First-principles data

DFT-r2SCAN gives tetragonal Sr2TiPt4Sn3 (P-4m2, no. 115) a cell volume per atom of 22.6 Å^3/atom.
r2SCAN+U gives rhombohedral Bi3Mn2Sb3O14 (R-3m, no. 166) an incompressibility of 167 GPa.
DFT-r2SCAN gives Sr2PdPt4Si3 (P-4m2) a N(EF) with SOC of 0.49 per eV per atom.
r2SCAN+U gives cubic SrUF6 (Fm-3m, no. 225) a principal EFG component Vzz at the Sr site of -0.45 ×10²¹ V/m², a quadrupole asymmetry parameter for strontium of 0.00, a modulus of the strontium nuclear quadrupole coupling e²Qq/h of 3.33 MHz, a maximum strontium nuclear quadrupole resonance (NQR) frequency of 0.556 MHz, a principal EFG component Vzz at the F site of 3.21 ×10²¹ V/m² and a quadrupole asymmetry parameter for fluorine of 0.13.
DFT-r2SCAN gives tetragonal La2NiPt3Ge4 (P-4m2, no. 115) a N(EF) with SOC of 0.57 per eV per atom.
r2SCAN+rVV10 predicts that rhombohedral Rb3La3ZrTe8 (R-3m, no. 166) has a formation energy per atom of -1.56 eV/atom.
DFT-r2SCAN gives orthorhombic Mg2Hf3Zr2 (Cmmm, no. 65) a width of the hyperbolic frequency range of 0.00 eV and an interband ε2 averaged over 800–2500 nm of 51.
r2SCAN+rVV10 shifted to the HSE06 gap predicts that monoclinic Sr6As2PN (P21/c, no. 14) has a refractive index extrapolated to infinite wavelength of 2.66, a high-frequency dielectric constant ε∞ of 7.09, a n at 589 nm of 3.20, a birefringence Δn at long wavelengths of 0.074, a birefringence at 589 nm of 0.270 and a direct absorption onset at α = 1 μm⁻¹ of 1.58 eV.
DFT-r2SCAN gives orthorhombic NiRh5Pt6 (Immm, no. 71) an unsigned on-site spin magnetic moment (Ni, w/ SOC) of 1.03 Bohr magnetons, an unsigned on-site spin magnetic moment (Pt, w/ SOC) of 0.26 Bohr magnetons and a total spin moment (SOC included) of 4.89 μB per formula unit.
r2SCAN+rVV10 gives trigonal La2YAs3 (P-3m1, no. 164) an interband ε2 at 0.5 eV of 2.9, an interband ε2 at 0.75 eV of 9.8, an interband ε2 at 1 eV of 9.9, an interband ε2 at 1.25 eV of 9.4, an interband ε2 at 1.5 eV of 9.3 and an interband ε2 at 2 eV of 9.3.
DFT-r2SCAN predicts that rhombohedral Eu3SbO6 (R-3, no. 148) has a saturation magnetization of 1.49 T and a degree of spin polarisation at the Fermi energy of 100 %.
r2SCAN+U gives monoclinic TiTaO4 (P21/c, no. 14) an unsigned on-site spin magnetic moment (Ti, w/ SOC) of 0.69 Bohr magnetons.
DFT-r2SCAN gives monoclinic CaLa2RuC4 (C2/m, no. 12) a 5d orbital population per La atom (occupied states) of 1.9, an EF-referenced center of mass of the occupied La 5d partial DOS of -2.79 eV, a 4f orbital population per La atom (occupied states) of 0.2, an EF-referenced center of mass of the occupied La 4f partial DOS of -2.21 eV, a 4d orbital population per Ru atom (occupied states) of 7.5 and an EF-referenced center of mass of the occupied Ru 4d partial DOS of -1.92 eV.
DFT-r2SCAN predicts that tetragonal Lu3NiRh2 (P4/mmm, no. 123) has a ħω_p (intraband, unscreened) of 5.01 eV, an unscreened plasma energy (minimum over polarisation directions) of 4.47 eV, a lowest plasmon energy of 11.63 eV, a −ε1/ε2 at 633 nm of 0.57, a solar absorptance at zero transmittance of 39 % and a visible transmittance T_vis at a film thickness of 10 nm of 48 %.
r2SCAN+rVV10 gives monoclinic V2Te3 (C2/m, no. 12) an average Bader volume of V of 12.1 Å^3 and an average Bader volume of Te of 35.0 Å^3.
r2SCAN+rVV10 predicts that triclinic C40H34N4 (P-1, no. 2) has an average Bader charge of C of 0.06 e, an average Bader charge of H of 0.08 e and an average Bader charge of N of -1.28 e.